{"formula": "Bi₂O₂Se", "sg": "I4/mmm", "case": "-1.5% strain applied along the [100] axis", "xc": "PET-MAD-S 1.6 (machine-learned potential)", "energy relative to the unstrained structure [meV atom⁻¹]": 1.643, "applied uniaxial stress (σ > 0 for tension) [GPa]": -1.900}
{"formula": "Co₂Ni₈Rh", "sg": "C2/m", "case": "-2.4% biaxial strain parallel to (010)", "xc": "DFT (PBEsol)", "remark": "doubtful", "energy relative to the unstrained structure [meV atom⁻¹]": 12.86}
{"formula": "Li3N", "sg": "P6/mmm", "case": "-1.2% biaxial strain in the (0001) plane", "xc": "PET-OMat-S (machine-learned potential)", "energy relative to the unstrained structure [meV atom⁻¹]": 1.676, "average in-plane stress (tensile positive) [GPa]": -2.068}
{"formula": "ordered Sn₀.₅Si₀.₅O₂", "sg": "Cc", "case": "strained +3% in shear between [001] and [010]", "xc": "PET-MAD-S 1.6 (machine-learned potential)", "energy relative to the unstrained structure [meV atom⁻¹]": 1.112, "τ_shear [GPa]": 0.601}
{"formula": "AsNb", "sg": "I4₁md", "case": "strained +0.75% in shear between [100] and [001]", "xc": "HSE03", "energy relative to the unstrained structure [meV atom⁻¹]": 0.198, "τ_shear [GPa]": 0.548}
{"formula": "MgCd2Zn2O5", "sg": "P1", "case": "-3% biaxial strain in the (001) plane", "xc": "SevenNet-0 (machine-learned potential)", "energy relative to the unstrained structure [meV atom⁻¹]": 7.264, "average in-plane stress (tensile positive) [GPa]": -2.806}
{"formula": "CSi5", "sg": "R32", "case": "+0.5% biaxial strain in the (0001) plane", "xc": "N12", "energy relative to the unstrained structure [meV atom⁻¹]": 0.609, "average in-plane stress (tensile positive) [GPa]": 1.395}
{"formula": "ordered Sn₀.₅Ge₀.₅Bi₂Te₄", "sg": "Cm", "case": "+3% strain along [010], no Poisson relaxation", "xc": "vdW-DF-C09", "energy relative to the unstrained structure [meV atom⁻¹]": 6.745, "applied uniaxial stress (σ > 0 for tension) [GPa]": 2.164}
{"formula": "A15 Nb₃Pt", "sg": "Pm3̄n", "case": "-2% biaxial strain parallel to (110)", "xc": "PET-OMat-S (machine-learned potential)", "energy relative to the unstrained structure [meV atom⁻¹]": 14.80, "average in-plane stress (tensile positive) [GPa]": -6.998}
{"formula": "CoNi3Se4", "sg": "P-43m", "case": "-0.5% biaxial strain in the (110) plane", "xc": "MACE-MPA-0 (machine-learned potential)", "energy relative to the unstrained structure [meV atom⁻¹]": 0.208, "average in-plane stress (tensile positive) [GPa]": -0.361}
{"formula": "CdGa4Sb4Se", "sg": "R3m", "case": "-1.6% biaxial strain in the (0001) plane", "xc": "r2SCAN meta-GGA", "energy relative to the unstrained structure [meV atom⁻¹]": 5.902, "average in-plane stress (tensile positive) [GPa]": -1.997}
{"formula": "Ca₂CuGe₂", "sg": "C2/m", "case": "+0.5% strain applied along the [100] axis", "xc": "PET-OMat-S (machine-learned potential)", "energy relative to the unstrained structure [meV atom⁻¹]": 0.132, "applied uniaxial stress (σ > 0 for tension) [GPa]": 0.391}